First-principles data

r²SCAN run on Ba2Cu3ZnF14 in C2/c finished: band gap pressure coefficient = -16.4 meV/GPa, computed band-gap deformation potential dE_g/d ln V = 1.17 eV, computed hydrostatic deformation potential of the lowest direct gap (dE/d ln V) = 1.22 eV, normalized volume derivative of the magnetic moment, (V/M)(dM/dV) = 0.03, bulk modulus B = 71.6 GPa
r2SCAN+rVV10 run on K6MnS4 in P6_3mc finished: band gap pressure coefficient = 38.4 meV/GPa, computed band-gap deformation potential dE_g/d ln V = -0.99 eV, computed hydrostatic deformation potential of the lowest direct gap (dE/d ln V) = -0.99 eV, normalized volume derivative of the magnetic moment, (V/M)(dM/dV) = 0.01, bulk modulus B = 25.7 GPa
r2SCAN+rVV10 run on Cs2SiAs2 in Ibam finished: band gap pressure coefficient = -20.6 meV/GPa, computed band-gap deformation potential dE_g/d ln V = 0.41 eV, computed hydrostatic deformation potential of the lowest direct gap (dE/d ln V) = 1.72 eV, bulk modulus B = 20.1 GPa
r²SCAN run on Sr2ZnRuO5 in Cmc21 finished: band gap pressure coefficient = -8.4 meV/GPa, computed band-gap deformation potential dE_g/d ln V = 0.77 eV, computed hydrostatic deformation potential of the lowest direct gap (dE/d ln V) = 0.88 eV, normalized volume derivative of the magnetic moment, (V/M)(dM/dV) = 0.41, bulk modulus B = 91.1 GPa
r²SCAN run on YGeS3 in P2_1/c finished: band gap pressure coefficient = -29.6 meV/GPa, computed band-gap deformation potential dE_g/d ln V = 1.15 eV, computed hydrostatic deformation potential of the lowest direct gap (dE/d ln V) = 1.48 eV, bulk modulus B = 38.8 GPa
r²SCAN run on barium hexafluorogermanate in R-3m finished: band gap pressure coefficient = 59.2 meV/GPa, computed band-gap deformation potential dE_g/d ln V = -3.53 eV, computed hydrostatic deformation potential of the lowest direct gap (dE/d ln V) = -3.53 eV, bulk modulus B = 59.7 GPa
r²SCAN run on Ba2MgGa2P4 in C2/m finished: band gap pressure coefficient = -16.9 meV/GPa, computed band-gap deformation potential dE_g/d ln V = 0.88 eV, computed hydrostatic deformation potential of the lowest direct gap (dE/d ln V) = -1.04 eV, bulk modulus B = 52.0 GPa
r²SCAN run on TlBa2LaCu2O7 in Pmm2 finished: band gap pressure coefficient = 0.9 meV/GPa, computed band-gap deformation potential dE_g/d ln V = -0.09 eV, computed hydrostatic deformation potential of the lowest direct gap (dE/d ln V) = -2.12 eV, normalized volume derivative of the magnetic moment, (V/M)(dM/dV) = 0.12, bulk modulus B = 108 GPa